Calculated properties

According to DFT (r2SCAN), Ag2Au3In (space group R32, No. 155) has a density ρ of 14.17 g/cm³, an E_hull (compound itself excluded from the hull) of 49 meV per atom, a cohesion energy of 3.16 eV/atom and a N(EF) of 0.29 per eV per atom.

According to DFT (r2SCAN), the (20-21) surface plane of AgCuP2S2 (space group P3_1, No. 144) (remark: perhaps lowered by a distortion) has a surface energy σ of 0.51 J/m2.